Computed values

At the r²SCAN+rVV10 level, the etch step (*Si)(*SiF)SiF2 + F2(g) → (*Si)SiF3 + *SiF2 (F2 breaking the Si-Si chain bond; once the site has reacted with 1 F2) on F/Si(110) at a coverage of one F on every top-layer Si atom (in-plane cell area of 1.25 nm²) (remark: not checked against measurements) shows an adsorption energy before reaction (negative if bound) of -0.17 eV and a reaction energy (from the separated reactants to the product, at the best site found) of -7.94 eV.